Simulation summary

Na4Rh3VS8 [R-3m, rhombohedral] / r2SCAN+SOC / orbital moments (spins along [0.14 0.27 1], Rh) 0.002 μB / orbital moments (spins along [0.14 0.27 1], V) -0.021 μB